Calculated properties

In-Zn-O in the amorphous phase (In:Zn at. ratio 1:2), O atom (bonded to 4 In; 2.32 Å from the defect) at interstitial H (charge +1; as a hydroxyl; nearest metals Zn at 2.3 Å, In at 2.5 Å, In at 2.6 Å, In at 2.8 Å and In at 2.9 Å) | r2SCAN (remark: not checked against measurements; a learned potential made the glass; without the cell's charged background, about 0.2 eV higher per unit of positive charge; with the core hole its sign may differ) | initial-state O 1s binding-energy shift (relative to its element's mean in the defect-free film): -0.13 eV | initial-state O 1s binding-energy shift (relative to the same atom without the defect): -0.04 eV
bare NiSi (010) substrate (Pnma axes, b < a, c), Mg atom (bonded to 5 C, and to 2 Ni and Si of the surface) of adsorbed MgCp2 (with a ligand detached from its metal), areal coverage of 0.89 per square nanometer | r2SCAN+rVV10 (remark: the thin slab distorts; the surface is metastable, as it has a lower form; partly dissociated, with a bond stretched by over 18%; at best metastable, as a reacted form is lower) | shortest bond length Mg-C: 2.35 Å | longest bond length Mg-C: 2.39 Å | shortest bond length Mg-Ni (to the surface): 2.65 Å | longest bond length Mg-Ni (to the surface): 2.85 Å | bond length Mg-Si (to the surface): 2.88 Å | height above the adsorbate-free surface's top heavy atom: 2.3 Å
amorphous oxide with a metal composition of In:Ga:Zn = 5:1:6, metal with a share of the trapped electrons at an O vacancy (charge 0) | HSE06 on r2SCAN geometries (remark: such values missed their lab check, which had only other elements; a learned potential made the glass; some sites may ionize in a larger cell; some sites include a lasting rearrangement of the glass) | size of the quadrupole coupling C_Q of ¹¹⁵In (mean over the 3 sites where it's bonded to 5 O): 218 MHz
Nb$_3$Al (Pm$\bar{3}$n, no. 223), suspended 0.86 nm diameter [110]-oriented nanowire, 24 atoms/cell, cell formula Al$_6$Nb$_{18}$, 300 K, I ∥ wire axis | RPBE on rescaled r2SCAN geometries (remark: not checked against measurements; functionals differ widely on its moments) | ballistic conductance (Fermi level shifted by -0.2 eV): 1.39 G₀ | ballistic conductance (Fermi level shifted by -0.1 eV): 1.20 G₀ | ballistic conductance (Fermi level shifted by +0.1 eV): 0.981 G₀ | ballistic conductance (Fermi level shifted by +0.2 eV): 0.716 G₀
lone Pt adatom on 1.5% biaxially compressed Rh(111) | r2SCAN+rVV10 (remark: not checked against measurements; the slab's magnetism may be an artefact) | hopping diffusion barrier in the easiest direction: 0.201 eV
elementary step Si$_3$H$_8$* + F* → SiH$_3$SiH$_2$SiH$_2$* + HF* on Si/Ti-terminated Ti$_5$Si$_3$(0001) | r2SCAN+rVV10//rev-vdW-DF2 (remark: not checked against measurements; run without spin, with rev-vdW-DF2's change with spin added; the program warned about an electronic state; an adsorbate has partly split) | reaction energy (each species adsorbed separately): 1.51 eV
amorphous SiO2 with 4.1 OH per nm², F atom (in F2Si; bonded to Si; one of 2 alike) of the adsorbed product of the step O-H* + O-SiF3* → (O)2SiF2* + HF (earlier: SiF4 binds at O-H and loses F as HF), coverage 0.69 per nm² | r2SCAN ΔSCF on r2SCAN+rVV10 geometries (remark: its lab check passed, but had no case like this; one small patch, and a learned potential made the glass; the surface is metastable, as it has a lower form; the product may have lower forms) | core-level F 1s binding energy (from the vacuum level of the adsorbate-free surface, calibrated to one measured line): 693.30 eV
β-Si$_3$N$_4$ (P6$_3$/m, no. 176), $\mathrm{C_{Si}}$–$\mathrm{Ti_{Si}}$ center, spin-polarized, total moment 0 μB at charge state 0 and 1 μB at charge state -1, not the lowest-energy structure but a metastable one at charge state 0 | HISS (remark: such barriers missed their lab check, and real ones can be far lower) | Marcus capture barrier (electron capture at charge 0): 2.24 eV | classical capture barrier from the configuration-coordinate curves (hole capture at charge -1): 2.14 eV | Marcus capture barrier (hole capture at charge -1): 1.87 eV
SiMe3Cl adsorbed on amorphous Ta2O5 with 4.7 OH per nm², molecular adsorbate, areal density 0.79 nm⁻² | HSE06-D3//r2SCAN+rVV10 (remark: not checked against measurements; one small patch, and a learned potential made the glass; the surface is metastable, as it has a lower form; at best metastable, as a reacted form is lower in r2SCAN+rVV10) | adsorption energy (negative if bound): -1.01 eV
interstitial F in amorphous Ga-Zn oxide (Ga:Zn = 5:1), at a site where it rests at charge -1 as a fluoride ion, with F bonded to Ga at 1.94 Å, Ga at 1.96 Å, Fermi level at the conduction band minimum, against ½F2 | HSE06 (remark: a learned potential made the glass; not checked against measurements; one site in one model) | formation energy (charge -1): -3.55 eV
V_N–2F complex near the Al$_2$O$_3$/Al$_{0.25}$Ga$_{0.75}$N(0001) interface, interface 1 (Al$_2$O$_3$ on Ga-polar Al$_{0.25}$Ga$_{0.75}$N(0001)), 1.5 Å into the Al$_{0.25}$Ga$_{0.75}$N | r2SCAN (remark: one site in one model; a metastable level in HSE06; includes a wider rearrangement of the stack; the same calculation in HSE06 missed its lab check) | transition level above valence band of Al0.25Ga0.75N (+1/0): 2.81 eV | transition level above valence band of Al0.25Ga0.75N (0/-1): 2.01 eV
cyclo[C(CHC)CCCHCH] adsorbed on Ru(10-15) precovered with 8.9 O per nm², 1.35 nm² cell | optB88-vdW//rev-vdW-DF2 (remark: the same calculation in rev-vdW-DF2 missed its lab check on clean surfaces; the layer rearranges into a higher form than its reference, and a lower one may exist; the search may have missed a lower arrangement of the layer) | formation energy (against CH4(g) and H2(g)): 8.62 eV | change in adsorption energy from the clean surface (positive if weaker): 1.77 eV
the reaction SiHCl3* → SiCl3* + H* on Ru/Si-terminated CsCl-type RuSi(110) precovered with 16.5 Ru per nm², 0.97 nm² cell | optB88-vdW//rev-vdW-DF2 (remark: the same calculation in rev-vdW-DF2 missed its lab check on clean surfaces' barriers; the program warned about an electronic state; the clean surface's value is doubtful; the saddle is mainly another motion than the bond's breaking) | energy of the transition state less that on the clean surface, both relative to the gas: -0.20 eV
Ti (P6$_3$/mmc, no. 194), unsupported 0.46-nm-thick nanosheet with (0001) faces, made, number of atomic layers N = 2 | r2SCAN (remark: magnetic here, unlike the bulk, perhaps spuriously) | density of states at the Fermi level: 0.480 states/(eV atom)
monoclinic HfO2 (P21/c), In on Hf's site next to interstitial Li, charge -1, spin 1/2, about C1 symmetry, nucleus: Li with 4 O at 1.88 to 1.96 Å, 1 In at 2.42 Å and 1 Hf at 2.53 Å, part of the defect, 2.53 Å from the atom with the most spin | HSE06 (remark: this charge is never the stable one) | principal ⁷Li hyperfine value (smallest in size): 0.69 MHz | principal ⁷Li hyperfine value (middle in size): -1.40 MHz | principal ⁷Li hyperfine value (largest in size): -1.96 MHz
BP (F-43m), P on B's site at the P core of the 30° Shockley partial, Burgers vector 1/6⟨112⟩, line along ⟨110⟩, glide plane (111), core structure: glide set, with its core atoms paired along the line, one defect per 12.8 Å of line | HSE06 on r2SCAN geometries (remark: the same calculation in r2SCAN missed its lab check in Si) | binding energy to the dislocation (positive if they attract, Fermi level 0.16 eV above the valence band): -0.06 eV | binding energy to the dislocation (positive if they attract, Fermi level 1.68 eV above the valence band): 1.89 eV
initially bare Ir(100), after adsorbing 10.2 I per nm², reaction I(g) → I(surface), 1.18 nm² cell | RPBE//r2SCAN+rVV10 (remark: r2SCAN+rVV10 missed its lab check; a rebuilt layer, which a real surface needn't reach) | mean reaction energy (from zero up to this coverage): -1.76 eV
gaseous AuH, name: gold monohydride | G0W0@ωB97X-D3(BJ)//ωB97X-D3(BJ) (remark: not checked against measurements) | binding energy of occupied level 1 (counted from the highest, with levels of like energy grouped): 9.8 eV | binding energy of occupied level 2 (counted from the highest, with levels of like energy grouped): 11.3 eV | binding energy of occupied level 3 (counted from the highest, with levels of like energy grouped): 11.8 eV | binding energy of occupied level 4 (counted from the highest, with levels of like energy grouped): 14.2 eV
the reaction SiH3N(CH3)2* → SiH2N(CH3)2* + H* on Si-terminated TaSi2(10-12) precovered with 11.8 Si per nm², 1.53 nm² cell | r2SCAN+rVV10//rev-vdW-DF2 (remark: the same calculation in rev-vdW-DF2 missed its lab check on clean surfaces' barriers; the saddle has no imaginary mode on a rigid slab) | activation barrier from the adsorbed reactant: 0.58 eV | energy of the transition state relative to the gas-phase reactant: -0.63 eV
otherwise clean AlN(10$\bar{1}$0), reaction N2H4(g) + H* → N2H3* + H2(g) (exchange with a surface group; the molecule's H atom bonds to the surface group's H atom, and the rest of the molecule stays on the surface) at a surface Al atom, computational cell spanning 1.23 nm^2 | HSE06-D3(BJ)//r2SCAN+rVV10 (remark: not checked against measurements; a higher saddle may lie on the way; the barrier may be largely the molecule's release from another site; the saddle covers only a later part of the step; the saddle covers only part of the step; the saddle may be that of another motion) | reverse barrier (from the adsorbed products): 0.03 eV
In-Ga-O in the amorphous phase (In:Ga at. ratio 3:1), O atom (neighbours In at 2.09 Å (which has 5 O), In at 2.11 Å (6 O), In at 2.27 Å (6 O), In at 2.40 Å (6 O); 2.71 Å from the defect) at interstitial H (charge -1; as H on metal; nearest metals Ga at 1.6 Å, In at 2.4 Å, In at 3.1 Å, In at 3.3 Å and Ga at 3.6 Å) | HSE06 on r2SCAN geometries (remark: such values missed their lab check; a learned potential made the glass; usually not the lowest form at this charge; includes a lasting rearrangement of the glass) | quadrupole coupling C_Q of ¹⁷O: -2.15 MHz | field-gradient asymmetry η: 0.51
EtSH adsorbed on bare GaP(110), coverage 0.80 per nm², intact | r2SCAN+rVV10 | net Bader charge on the adsorbate: 0.10 e | vacuum level shift on adsorption: -0.76 eV
gas-phase oxidative addition Rh(EtCp) + H2S → RhH(EtCp)(SH) | ωB97X-D3(BJ) | S-H distance (broken bond, in the product): 2.59 Å | S-H Mayer bond order (broken bond, in the product): 0.06 | Rh-S distance (new bond in the product): 2.21 Å | Rh-S Mayer bond order (new bond in the product): 1.10 | Rh-H distance (new bond in the product): 1.56 Å | Rh-H Mayer bond order (new bond in the product): 0.89
otherwise H-covered Si(110), band of the Si-H stretch of SiH2 bonded to C and Ge (2 modes per cell) at the reacting site after the step SiH3CH3(g) → SiH2CH3* + H* (at two bonded surface atoms (bare Ge and bare Ge)), 1.3 nm² cell | r2SCAN+rVV10 (remark: the product may have lower forms) | mean length of the stretching bonds: 1.485 Å | Cartesian force constant between the bond's two atoms (along the bond): 16.5 eV/Å²